r²SCAN predicts that tetragonal Ba3Sc2O7 (I4/mmm, tetragonal) has an incompressibility of 107 GPa.